| Compound | Symmetry | Theory | Remark | Result |
|---|---|---|---|---|
| YMn3Ga4O12 | Im-3 | DFT-PBEsol | not the ground state | formation energy -2.01 eV/atom |
| tetragonal Al2YLa | P4/mmm, #123 | DFT-HSE06 | - | density of states within about 0.4 eV of the Fermi level 0.348 states/eV per atom |
| cubic SnPdAgZr | F-43m, #216 | mBEEF | doubtful | energy of mixing from ZrPd2Sn and ZrAg2Sn in the Fm-3m structure -31.45 meV/atom |
| Ga4Al2N3AsP2 | R3 | SevenNet-l3i5 (machine-learned potential) | - | transverse speed of sound in a polycrystal 2.416 km/s; elastic Debye temperature 321.1 K |